Q: What does r2SCAN+rVV10 give for Zn5NiTi2 [I4/mmm] (ε_biax = +1% in the (110) plane)?
A: The D(E) averaged from about 0.2 eV below to about 0.2 eV above EF is 0.641 states/eV per atom, the E_strain is 1.043 meV atom⁻¹ and the half-trace of the in-plane stress tensor (compression negative) is 1.196 GPa.

Q: What does DFT-PBEsol give for TaB [Pnma]?
A: The D(E) averaged from about 0.2 eV below to about 0.2 eV above EF is 0.189 states/eV per atom, the G_VRH is 226.2 GPa, the VRH-averaged elastic modulus E is 543.2 GPa, the ν_VRH is 0.201, the aggregate compressional wave velocity VP is 6.494 km s⁻¹ and the polycrystalline shear wave velocity is 3.974 km s⁻¹.

Q: What does DFT (LDA) give for Pd4Al [I4/m] (on the lattice of Ni4Al)?
A: The D(E) averaged from about 0.2 eV below to about 0.2 eV above EF is 0.437 states/eV per atom.

Q: What does PBEsol+D3(BJ) give for Cd4Sb2Se [I4/mmm] (with the lattice vectors of Cd4Sb2S)?
A: The D(E) averaged from about 0.2 eV below to about 0.2 eV above EF is 0.441 states/eV per atom.

Task: estimate the LDA (VWN) result for AlPt2Mn [Cmmm] (ε_biax = +3% in the (010) plane) (remark: not the ground state).
Answer: D(E) averaged from about 0.2 eV below to about 0.2 eV above EF 0.599 states/eV per atom, avg. Fermi velocity vF 3.969 10⁵ m/s, near-EF spin polarization -16.82 % and largest single-site spin moment (m_max) 3.636 μ_B

Task: estimate the DFT (r2SCAN) result for TcBa2Se4 [I4/mmm] (ε_biax = +2.4% in the (100) plane).
Answer: D(E) averaged from about 0.2 eV below to about 0.2 eV above EF 0.556 states/eV per atom, E_strain 7.356 meV atom⁻¹ and half-trace of the in-plane stress tensor (compression negative) 1.768 GPa

Task: estimate the DFT-PBEsol result for ZnFe3Ge2 [P6/mmm].
Answer: D(E) averaged from about 0.2 eV below to about 0.2 eV above EF 0.570 states/eV per atom, near-EF spin polarization -34.41 %, largest single-site spin moment (m_max) 1.647 μ_B, E_MCA (positive: easy axis, negative: easy plane) 0.088 meV atom⁻¹, uniaxial magnetocrystalline anisotropy constant Ku (positive for easy axis) 1.017 MJ/m³ and μ_orb of the most magnetic element 0.057 μ_B

Q: What does DFT-PBEsol give for Pd4La2As3Sb [P-4m2]?
A: The D(E) averaged from about 0.2 eV below to about 0.2 eV above EF is 0.443 states/eV per atom.

Q: What does hybrid DFT (HSE06) give for GaInNi4Ti2 [P4/mmm] (remark: doubtful: it relaxed to a cell whose proportions differ from the given one's by over 8%)?
A: The D(E) averaged from about 0.2 eV below to about 0.2 eV above EF is 0.575 states/eV per atom.

Q: What does DFT (LDA) give for Hf2Si2CGe3 [Cmm2]?
A: The D(E) averaged from about 0.2 eV below to about 0.2 eV above EF is 0.385 states/eV per atom.

Task: estimate the AM05 result for V3TaTi2C4 [P-3m1] (at p = 4 GPa).
Answer: D(E) averaged from about 0.2 eV below to about 0.2 eV above EF 0.576 states/eV per atom, near-EF spin polarization 7.22 % and largest single-site spin moment (m_max) 0.607 μ_B

Q: What does DFT-PBEsol give for Ga6Zr [Fm-3m]?
A: The D(E) averaged from about 0.2 eV below to about 0.2 eV above EF is 0.456 states/eV per atom.

Task: estimate the DFT (r2SCAN) result for Pt3Hf2 [Cmcm] (with the lattice vectors of Ti2Pt3).
Answer: D(E) averaged from about 0.2 eV below to about 0.2 eV above EF 0.406 states/eV per atom

Q: What does hybrid DFT (HSE06) give for Al4Cu5Ru [P3m1]?
A: The D(E) averaged from about 0.2 eV below to about 0.2 eV above EF is 0.296 states/eV per atom, the near-EF spin polarization is -12.89 % and the largest single-site spin moment (m_max) is 1.313 μ_B.

Task: estimate the SCAN result for Sn2Zn2SrBa [P-3m1].
Answer: D(E) averaged from about 0.2 eV below to about 0.2 eV above EF 0.240 states/eV per atom

Q: What does DFT (LDA) give for Al4Cu2Pt [C2/m] (with the lattice vectors of CoCu2Al4)?
A: The D(E) averaged from about 0.2 eV below to about 0.2 eV above EF is 0.363 states/eV per atom.

Task: estimate the HSE06+D3(BJ) result for ordered Zr0.5Ti0.5Te2 [P2/m] (+2% axial strain in the [001] direction).
Answer: D(E) averaged from about 0.2 eV below to about 0.2 eV above EF 0.187 states/eV per atom

Q: What does optPBE-vdW give for ZnSbAs [P3m1]?
A: The D(E) averaged from about 0.2 eV below to about 0.2 eV above EF is 0.394 states/eV per atom and the avg. Fermi velocity vF is 8.592 10⁵ m/s.

Q: What does SOGGA give for AlNiMoTa [F-43m] (+0.75% axial strain in the [001] direction)?
A: The D(E) averaged from about 0.2 eV below to about 0.2 eV above EF is 0.504 states/eV per atom, the avg. Fermi velocity vF is 2.377 10⁵ m/s, the E_strain is 0.431 meV atom⁻¹ and the axial stress under uniaxial loading (tensile positive) is 1.342 GPa.

Task: estimate the DFT-PBEsol result for In4Pt3IrSr2 [P-4m2].
Answer: D(E) averaged from about 0.2 eV below to about 0.2 eV above EF 0.492 states/eV per atom

Task: estimate the DFT (LDA) result for AuIr2Lu2YMg3 [Amm2].
Answer: D(E) averaged from about 0.2 eV below to about 0.2 eV above EF 0.583 states/eV per atom

Task: estimate the DFT (r2SCAN) result for Zn2GeAs3 [Cm].
Answer: D(E) averaged from about 0.2 eV below to about 0.2 eV above EF 0.347 states/eV per atom

Task: estimate the rVV10 result for a 2D sheet of NbS2.
Answer: D(E) averaged from about 0.2 eV below to about 0.2 eV above EF 0.673 states/eV per atom

Task: estimate the DFT-PBEsol result for Pd2AgSn [P4/mmm].
Answer: D(E) averaged from about 0.2 eV below to about 0.2 eV above EF 0.560 states/eV per atom, avg. Fermi velocity vF 5.093 10⁵ m/s, G_VRH 39.78 GPa, VRH-averaged elastic modulus E 109.8 GPa, C11 199.9 GPa and C12 106.7 GPa